Simulation summary

According to rev-vdW-DF2, an ordered monolayer of the thiol C10H5F17S (R-SH → RS* + H*, R = 1H,1H,2H,2H-perfluorodecyl, H* on a surface anion) on bare wurtzite ZnO(10-10) (2.39 molecules per nm², 2 per cell) has a number of gauche defects in the tails of 0 per cell, a ⟨N_bonds⟩ (molecule–surface) of 2 per molecule and a mean S_ads–Zn_surf bond length of 2.41 Å.
According to LAK on r2SCAN geometries, β-Ga2O3 (C2/m) with 2.78% Cl occupancy of the O sublattice (N_Cl = 1.6×10²¹ cm⁻³) (periodic array of neutral dopants, site beside 3 Ga (1 of them tetrahedral), at the undoped r2SCAN lattice, site symmetry m, no spin-orbit coupling) (remark: not checked against measurements) has a band velocity renormalization v/v_undoped at the Fermi surface (corrected for Brillouin-zone folding) of 0.99, a fraction of spectral weight remaining in the unfolded band at the Fermi surface (FS) of 96 %, a Cl contribution to the band at the Fermi level of 1.4 % and a site-projected band weight at the Fermi surface (replaced atom, before doping) of 1.4 %.
At the r2SCAN-D4/SMD//B3LYP-D4 level, the aqueous conversion of SiF2(NHSiH3)2 and H3PO4 into SiH3(NH2) and SiF2(NHSiH3)(OP(O)(OH)2) (undissociated molecules at 1 mol/L in pure water, no explicit solvent) (remark: checked against only a few measurements) shows a free energy of reaction ΔG_r (T = 25 °C) of -19.9 kJ mol⁻¹.
At the transition-state theory on HSE06-D3(BJ)//r2SCAN+rVV10 level, the reaction Hf(NMe2)4 → HfC8H24N4(H)* (in which the surface's O-H bond parts, with what it took from the surface in brackets; Hf(NMe2)4 = tetrakis(dimethylamido)hafnium) at a full inhibitor layer of iodoethane (bound by EtI → C2H5* + I*; 1.7 per nm²), less one molecule per cell, on amorphous HfO2 with 6.7 OH per 100 Å² of surface (1.19 nm² cell, gas at 10 Pa) (remark: not checked against measurements; one patch of a glass that a learned potential made; the product can fall back, so it assumes a further step that takes 1 s; with estimated vibrations) shows a log₁₀ of the net reaction rate per surface site (s⁻¹) at 150 °C, side reactions ignored of 4.1, a log₁₀ of the net reaction rate per surface site (s⁻¹) at 250 °C, side reactions ignored of 0.0 and a log₁₀ of the net reaction rate per surface site (s⁻¹) at 350 °C, side reactions ignored of -3.3.
At the r2SCAN meta-GGA level, C on Al's site next to C on O's site in α-Al2O3 (space group R-3c) (charge -3) shows a Q_O (Bader, single atom at r = 2.3 Å from the defect centre) of -1.61 e, a Q_O (Bader, single atom at r = 2.4 Å from the defect centre) of -1.61 e, a Q_Al (Bader, single atom at r = 2.4 Å from the defect centre) of 2.49 e, a Q_Al (Bader, single atom at r = 2.5 Å from the defect centre) of 2.48 e, a Q_Al (Bader, single atom at r = 2.6 Å from the defect centre) of 2.49 e and a mean Bader charge per atom for 2 O atoms lying 2.6 Å from the defect center of -1.64 e.
According to HSE06 on r2SCAN geometries, an In atom (bonded to 6 O; 3.04 Å from the defect) at interstitial H (charge -1; as a hydroxyl; nearest metals Zn at 2.5 Å, Ga at 2.6 Å, In at 2.8 Å, In at 2.9 Å and In at 3.0 Å) in amorphous 2:3:1 indium-gallium-zinc oxide (remark: such values missed their lab check, which had only other elements; a learned potential made the glass; metals trap two of the electrons, and in HSE06 such forms are almost never as stable as charge +1; includes a lasting rearrangement of the glass) has a quadrupole coupling constant C_Q of ¹¹⁵In of -207 MHz.
According to r2SCAN-D4//ωB97X-D3(BJ), the gas-phase conversion of SiCl4 to SiCl3N(CH3)2 via protonolysis by HN(CH3)2 with release of HCl (remark: the same calculation in ωB97M-V missed its lab check on activation energies) has a ΔH‡(298 K) relative to separated reactants on the singlet surface of 27.9 kJ mol⁻¹.
At the transition-state theory on ωB97M(2)//PBE0-D3(BJ) level, the gas-phase reaction BH2(OtBu) → BH + tBuOH (remark: not checked against measurements; the saddle lies below the separated products) shows a base-10 logarithm of the high-pressure limiting rate constant (in s⁻¹) at 200 °C of -37.2, a base-10 logarithm of the high-pressure limiting rate constant (in s⁻¹) at 300 °C of -27.6 and a base-10 logarithm of the high-pressure limiting rate constant (in s⁻¹) at 400 °C of -21.2.
At the HSE06 ΔSCF on r2SCAN+rVV10 geometries level, a C atom (bonded to 3 H and C; 0.9 Å above the adsorbate-free surface's top heavy atom) of intact adsorbed iPrOH on dehydrated a-SiO2 (strained, exposed Si sites, 1.4 free OH nm⁻²) (coverage 0.69 per nm²) (remark: not checked against measurements; one small patch, and a learned potential made the glass; the surface is metastable, as it has a lower form; at best metastable, as a reacted form is lower) shows a core-level C 1s binding-energy shift (relative to C bonded to 3 H and C in gaseous iPrOH) of 0.69 eV.
At the a collision-limit estimate on CCSD(T)//PBE0-D3(BJ) level, the gas-phase reaction VBr2 → VBr + Br (remark: not checked against measurements; the program warned about an electronic state; a large T1 diagnostic) shows a log10 of an upper bound on the high-pressure rate constant in s⁻¹ at 200 °C of -28.5, a log10 of an upper bound on the high-pressure rate constant in s⁻¹ at 300 °C of -20.6 and a log10 of an upper bound on the high-pressure rate constant in s⁻¹ at 400 °C of -15.1.
At the r2SCAN+rVV10 level, (Al,Ge):Hf0.5Zr0.5O2, tetragonal P42/nmc, 6.25% Al plus 3.12% Ge cation-site substitution with compensating vacancies on 1.56% of O sites (stress-free, one quasi-random Zr15Hf14Al2GeO63 cell) (remark: the tetragonal cell is distorted, and is tetragonal only on average) shows a Z*(Al), mean of 3.13 e, a Z*(Hf), mean of 5.20 e, a Z*(Zr), mean of 5.29 e, a Z*(Ge), mean of 4.14 e and a Z*(O), mean of -2.58 e.
According to r2SCAN with semicore states, a Zn atom (bonded to 4 O at 1.91 to 2.04 Å) in amorphous InGaZnO4 with a low mass density of 5.24 g cm⁻³ (defect-free, quenched sample 1) (remark: such values missed their lab check; a learned potential made the glass) has a C_Q(⁶⁷Zn) of 37.6 MHz.